[r2SCAN+rVV10] amorphous InGaZnO4 with 6.9 OH/nm², band of the O-H stretch of hydrogen-bonded OH bonded to Ga and In (the higher in wavenumber of 2 such; one mode per cell) at the reacting site before the step O-SiH2(NEt2)* + H2O → O-SiH2(OH)* + HNEt2 (earlier: SiH2(NEt2)2 binds at O-H and loses NEt2 as HNEt2), simulation cell of 1.2 nm² (remark: not checked against measurements; one small patch, and a learned potential made the glass): IIR per cell (E ⊥ surface) = 11 km/mol
[r2SCAN+rVV10] α-cristobalite SiO2(101) with 4.9 NH2 per nm², band of the antisymmetric N-H stretch of weakly hydrogen-bonded NH2 bonded to Si (2 modes per cell) at the reacting site after the step N-H* + HfCl4 → N-HfCl3* + HCl, 1.6 nm² cell (remark: not checked against measurements; one of several forms of this termination; the product may have lower forms): IIR per cell (E ⊥ surface) = 9.0 km/mol
[DFT (PBEsol)] bare (10-10) surface of AlN, band of the symmetric N-C stretch of CH3 bonded to N (the higher in wavenumber of 2 such; 3 modes per cell) at the reacting site after the step Hf(NMe2)4 → Hf(NMe2)3* + NMe2*, simulation cell of 0.9 nm² (remark: not checked against measurements; the product may have lower forms): IIR per cell (E ⊥ surface) = 33 km/mol
[rev-vdW-DF2] Mo(110) with no preadsorbed species, band of the skeletal bend at B bonded to two F and Mo (the higher in wavenumber of 2 such; one mode per cell) at the reacting site before the step F* + BF2* → BF3 (earlier: BF3 dissociates at its bond to F), simulation cell of 1.1 nm² (remark: not checked against measurements): IIR per cell (E ⊥ surface) = 8.2 km/mol
[DFT (PBEsol)] β-Si3N4(0001) with 6.0 NH2/nm² and 6.0 NH/nm², band of the symmetric N-H stretch of NH2 bonded to Si (one mode per cell) at the reacting site before the step N-HfCl3* + N2H4 → N-HfCl2(NHNH2)* + HCl (earlier: HfCl4 binds at N-H and loses Cl as HCl), simulation cell of 1.5 nm² (remark: not checked against measurements): IIR per cell (E ⊥ surface) = 4.4 km/mol
[DFT (PBEsol)] hydroxylated alpha-Al2O3 (0001) carrying 15.3 × 10¹⁴ bridging OH/cm², band of the symmetric Mo-O stretch of O bonded to two Al and Mo (mixed with the skeletal bend at Al bonded to six O; bend of OH bonded to two Al; one mode per cell) at the reacting site before the step O-H* + (O)2MoF4* → (O)3MoF3* + HF (earlier: MoF6 binds at O-H and loses F as HF, then the grafted group loses F as HF to another O-H), simulation cell of 1.4 nm² (remark: not checked against measurements; rough, from few k-points): IIR per cell (in-plane, x + y) = 360 km/mol
[rev-vdW-DF2] clean p(2×2)-reconstructed Ge(100) surface with asymmetric dimers, band of the skeletal bend at N bonded to two C and Ge (mixed with the Ge-N stretch of N bonded to two C and Ge; skeletal bend at Ge bonded to three Ge and N; one mode per cell) at the reacting site after the step Hf(NMe2)4 → Hf(NMe2)3* + NMe2*, simulation cell of 1.3 nm² (remark: not checked against measurements; the product may have lower forms): IIR per cell (E ⊥ surface) = 1.6 km/mol
[rev-vdW-DF2] clean rutile SnO2(110), band of the Sn-Cl stretch of Cl bonded to Sn (one mode per cell) at the reacting site after the step MoO2Cl2 → MoO2Cl* + Cl*, simulation cell of 1.3 nm² (remark: not checked against measurements; the product may have lower forms; less sure, as it couples to atoms that were held): IIR per cell (E ⊥ surface) = 14 km/mol
[r2SCAN+rVV10] Ir(111) with no preadsorbed species, band of the scissor of CH2 bonded to two C (2 modes per cell) at the reacting site after the step Ru(EtCp)2 → C14H17Ru* + H* (Ru(EtCp)2 dissociates at a C-H bond of an ethyl's CH3), simulation cell of 1.0 nm² (remark: not checked against measurements; the product may have lower forms): IIR per cell (E ⊥ surface) = 1.7 km/mol
[rev-vdW-DF2] Si(001)-2×1 with all other surface sites capped by H, band of the antisymmetric deformation of CH3 bonded to Ge (2 modes per cell) at the reacting site after the step SiH3CH3(g) → SiH3* + CH3* (at the two atoms of one dimer (bare Ge and bare Ge)), simulation cell of 2.4 nm² (remark: not checked against measurements; the product may have lower forms): IIR per cell (E ⊥ surface) = 0.8 km/mol
[r2SCAN+rVV10] Ru(0001) with no preadsorbed species, band of the skeletal bend at N bonded to two C and two Ru (mixed with the Ru-C stretch of CH2 bonded to N and Ru; one mode per cell) at the reacting site after the step NMe2* → MeN=CH2* + H* (earlier: NMe2 is adsorbed alone), simulation cell of 1.0 nm² (remark: not checked against measurements; the product may have lower forms): IIR per cell (E ⊥ surface) = 0.1 km/mol
[rev-vdW-DF2] hydroxylated hexagonal La2O3(0001) surface with 10.0 OH/nm², band of the bend of OH bonded to Hf and La (mixed with the bend of OH bonded to three La; one mode per cell) at the reacting site after the step O-H* + O-HfCl3* → (O)2HfCl2* + HCl (earlier: HfCl4 binds at O-H and loses Cl as HCl), simulation cell of 1.2 nm² (remark: not checked against measurements; one of several forms of this termination; the product may have lower forms): IIR per cell (E ⊥ surface) = 0.2 km/mol
[rev-vdW-DF2] hydroxylated (-111) surface of monoclinic HfO2 with 2.3 terminal OH/nm² and 2.3 bridging OH/nm², band of the Hf-O stretch of OH bonded to two Hf (mixed with the Hf-F stretch of F bonded to Hf and W; the higher in wavenumber of 2 such; one mode per cell) at the reacting site after the step O-H* + WF6 → O-WF5* + HF, simulation cell of 1.3 nm² (remark: not checked against measurements; other bonds also changed, which the equation doesn't show; the product may have lower forms; less sure, as it couples to atoms that were held): IIR per cell (E ⊥ surface) = 2.9 km/mol
[r2SCAN+rVV10] H-terminated 4H-SiC(0001) (one H per surface Si atom), band of the rock of CH3 bonded to Si (the 3rd highest in wavenumber of 3 such; one mode per cell) at the reacting site after the step Si-H* + SiMe3(NMe2) → Si-SiMe3* + HNMe2, simulation cell of 1.0 nm² (remark: not checked against measurements; the product may have lower forms): IIR per cell (E ⊥ surface) = 0.1 km/mol